Calculated properties

## hydroxylated m-ZrO2(-111) at a bridging OH coverage of 4.5 nm⁻², surface Zr atom (bonded to 6 O, and to O of the adsorbate; 1.6 Å below the adsorbate-free surface's top heavy atom) beside intact adsorbed W(CO)6, adsorption density 0.75 nm⁻²
r2SCAN ΔSCF on r2SCAN+rVV10 geometries results
remark: its lab check passed, but had no case like this; less sure for a transition metal in a compound
core-level Zr 3d5/2 binding-energy shift (relative to the substrate's own line): -0.21 eV
initial-state part of the Zr 3d5/2 shift (relative to the substrate's own line): -0.28 eV
final-state (screening) part of the Zr 3d5/2 shift (relative to the substrate's own line): 0.07 eV

## a-Al2O3 functionalized with OH at 7.2 groups/nm², Zr atom (in C12H33N4Zr; bonded to 4 N, and to O of the surface) of reacted Zr(NEtMe)4 (turned into C12H33N4Zr (with H from the slab, on O)), adsorption density 0.45 nm⁻²
r2SCAN ΔSCF on r2SCAN+rVV10 geometries results
remark: not checked against measurements; one small patch, and a learned potential made the glass; the surface is metastable, as it has a lower form; other products may be lower; less sure for a transition metal in a compound
core-level Zr 3d5/2 binding-energy shift (relative to Zr bonded to 4 N in gaseous Zr(NEtMe)4): 0.61 eV
initial-state part of the Zr 3d5/2 shift (relative to Zr bonded to 4 N in gaseous Zr(NEtMe)4): 1.15 eV
final-state (screening) part of the Zr 3d5/2 shift (relative to Zr bonded to 4 N in gaseous Zr(NEtMe)4): -0.54 eV